Computed values

HfRh6Ge3P (space group P-6m2) / r²SCAN / real permittivity ε′ at 633 nm 8.0 / ε″(633 nm) 23
PbMgMn2Cl8 (space group P2/m) / HSE / maximum absolute site-projected moment within Mn spheres 4.51 μB
Ir<sub>2</sub>Ni<sub>4</sub>Ca (space group I4/mmm) / r²SCAN / average QTAIM charge of Ca 1.34 e / average QTAIM charge of Ni -0.02 e / average QTAIM charge of Ir -0.64 e
Cr<sub>3</sub>VP<sub>6</sub>O<sub>24</sub> (space group P1) / r2SCAN+U shifted to the HSE06 gap / static refractive index n(0) 2.61 / ε<sub>∞</sub> 6.81 / n at 589 nm 2.12 / Δn (long-wavelength limit) 0.278 / Δn at 589 nm 0.376 / threshold energy for direct absorption of 1 per micrometer 1.29 eV
ScYGe<sub>2</sub> (space group Pmc2<sub>1</sub>) / r²SCAN / unscreened Drude plasma energy 3.61 eV / minimum Drude plasma frequency over polarization directions 2.08 eV / energy of the lowest plasmon mode 15.39 eV / solar-weighted absorptance of an optically thick sample 51 % / daylight transmittance of a 10 nm film 27 % / width of the hyperbolic region 0.27 eV
PuIn<sub>2</sub>O<sub>6</sub> (space group P4<sub>2</sub>/mnm) / HSE / calculated band gap E<sub>g</sub> 2.48 eV
gold scandium nitride (AuSc4N3) (space group P6_3/mmc) / r²SCAN / Au magnetic moment 0.05 μB
W<sub>2</sub>TlCs<sub>3</sub>S<sub>8</sub> (space group P-3m1) / r2SCAN+rVV10 / m*<sub>DOS</sub> (electrons) 3.0 m0 / effective density of states in the conduction band at 300 K 1.3e+20 cm⁻³ / ΔE to next CB 0.01 eV / m<sub>h</sub>* 1.8 m0 / hole DOS effective mass 3.5 m0 / valence band effective density of states N<sub>v</sub> at 300 K 1.7e+20 cm⁻³
Mo<sub>5</sub>WTa<sub>6</sub> (space group Immm) / r²SCAN / DOS at E<sub>F</sub> 0.64 per eV per atom
MoAg<sub>2</sub>TlBr<sub>8</sub> (space group P-1) / HSE / calculated lowest direct bandgap 1.45 eV
holmium chromate(V) (HoCrO<sub>4</sub>) (space group I4<sub>1</sub>22) / r2SCAN+U / formation energy per atom -2.82 eV/atom
caesium dichloroiodide (CsICl<sub>2</sub>) (space group R-3m) / r2SCAN+rVV10 / electric field gradient V<sub>zz</sub> at Cs 10.0 ×10²¹ V/m² / asymmetry parameter of the electric field gradient at Cs 0.00 / magnitude of C<sub>Q</sub>(Cs) 0.832 MHz / position of the highest-frequency peak in the cesium NQR spectrum 0.178 MHz / electric field gradient V<sub>zz</sub> at I 180 ×10²¹ V/m² / asymmetry parameter of the electric field gradient at I 0.00